DFT results

When a cluster of 4 Au atoms on Si(111) with each top Si atom bonded to one CH$_{3}$ (most stable configuration found, no reaction with the surface) is calculated with PBEsol (remark: the same calculation in r2SCAN+rVV10 missed its lab check; may include a change of the surface itself), the per-atom dissociation energy of the supported cluster into isolated adatoms is 1.54 eV, the E$_{detach}$ (one atom to an isolated adatom) is 2.58 eV, the excess energy per atom relative to the bulk metal is 1.71 eV, the binding energy per atom relative to free atoms (positive = bound) is 2.02 eV and the energy to split into supported clusters of 2 and 2 atoms is 1.30 eV.

When a 4-atom Pt cluster on TiN(111) terminated by a complete NH layer at the positions of the next N layer (most stable configuration found, no reaction with the surface) is calculated with r²SCAN+rVV10 (remark: this method missed its lab check; rests on an intact structure that is metastable against reacting with the surface; an idealized termination), the per-atom dissociation energy of the supported cluster into isolated adatoms is 1.43 eV, the E$_{detach}$ (one atom to an isolated adatom) is 1.91 eV, the excess energy per atom relative to the bulk metal is 2.47 eV, the binding energy per atom relative to free atoms (positive = bound) is 3.64 eV and the energy to split into supported clusters of 2 and 2 atoms is 2.50 eV.